DFT results

trigonal BeZn₂Te₃ (space group P3m1, No. 156)
functional: DFT-PBEsol
enthalpy of formation: -0.35 eV/atom

rhombohedral BaPd₂Sb (space group R3̄m, No. 166)
functional: DFT-r2SCAN
enthalpy of formation: -0.83 eV/atom

trigonal CaLaNi₂As₂ (space group P3̄m1, No. 164)
functional: DFT-r2SCAN
enthalpy of formation: -1.06 eV/atom

Mg2CdSe3 (space group Cmc21)
functional: DFT-r2SCAN
enthalpy of formation: -1.23 eV/atom

rhombohedral GaAl₂BAs₄ (space group R3m, No. 160)
functional: DFT-PBEsol
enthalpy of formation: -0.15 eV/atom

orthorhombic Ga₃AlN₂Sb₂ (space group Pmm2, No. 25)
functional: DFT-PBEsol
enthalpy of formation: -0.05 eV/atom

tetragonal In₂SbSe (space group P4/mmm, No. 123)
functional: DFT-PBEsol
enthalpy of formation: -0.26 eV/atom

CdPb3Se2STe (space group Cm)
functional: DFT-HSE06
enthalpy of formation: -0.48 eV/atom

tetragonal LaAgN (space group P4/nmm, No. 129)
functional: DFT-r2SCAN
enthalpy of formation: -0.94 eV/atom

tetragonal AlSnS₂ (space group I4/mcm, No. 140)
functional: DFT-HSE06
enthalpy of formation: -0.76 eV/atom

tetragonal KRbNa₂S₂ (space group P4mm, No. 99)
functional: DFT-HSE06
enthalpy of formation: -1.15 eV/atom

monoclinic K₂SnSeTe (space group P2₁/m, No. 11)
functional: DFT (LDA)
enthalpy of formation: -0.83 eV/atom